Computed values

GeIrRhZn (F-43m, no. 216), 193Ir Mössbauer spectrum by DFT (r2SCAN) => Ir Mössbauer isomer shift with respect to iridium metal -1.18 mm/s, Ir Mössbauer ΔE_Q 0.00 mm/s
Ba2CuSn4Zn3 (P-4m2, no. 115) by DFT (r2SCAN) => R(450 nm) 55 %, R(550 nm) 51 %, R(633 nm) 50 %, R(650 nm) 49 %
As2BaMoO8 (P-3, no. 147) by r2SCAN+U => magnitude of the Mo quadrupole coupling constant 7.25 MHz, highest-frequency Mo NQR line 2.17 MHz, electric field gradient (EFG) V_zz at arsenic nuclei -6.26 ×10²¹ V/m², (V_xx − V_yy)/V_zz at the As site 0.01, magnitude of the As quadrupole coupling constant 47.1 MHz, highest-frequency As NQR line 23.6 MHz
F6FeFr2Rb (Fm-3m, no. 225) by r2SCAN+U => local magnetic moment on Fe 4.10 μ_B, local magnetic moment on F 0.09 μ_B
YbCd(OH)2Cl2 (P3m1) by hybrid DFT (HSE06) => calculated band gap E_g 0.24 eV
Au3CuY3 (Imm2, no. 44) by DFT (r2SCAN) => average Bader volume of Y 16.1 Å^3, average Bader volume of Cu 18.4 Å^3, average Bader volume of Au 30.1 Å^3
AlLiNa2P2 (Cmce, no. 64) by DFT (r2SCAN) => r²SCAN bandgap excluding SOC 2.33 eV
Pd14PtSe (Amm2) by DFT (r2SCAN) => density of states at the Fermi energy including spin-orbit interaction 1.38 per eV per atom
Li2HgSI2 (Cmc21) by hybrid DFT (HSE06) => calculated band gap E_g 4.03 eV
Li2SrPH (Cmcm) by DFT (r2SCAN) => electron effective mass 0.88 m_e
Cr4NiS8Zn (F-43m, no. 216) by DFT (r2SCAN) => Ni–S nearest-neighbor distance 2.28 angstrom, Zn–S nearest-neighbor distance 2.32 angstrom, Cr–S nearest-neighbor distance 2.40 angstrom
Pt2ScSn (Cmcm, no. 63) by DFT (r2SCAN) => elastic modulus c11 158 GPa, elastic modulus c12 122 GPa, elastic modulus c13 96.8 GPa, elastic modulus c22 180 GPa, elastic modulus c23 132 GPa, elastic modulus c33 264 GPa